According to RPBE, Mg_Ni at the Σ5 (310)[001] STGB of CsCl-type NiAl (A = 0.78 nm² per solute) (remark: not checked against measurements) has a lowest segregation energy, referenced to a substitutional site in bulk NiAl (negative values favour segregation) of -1.07 eV.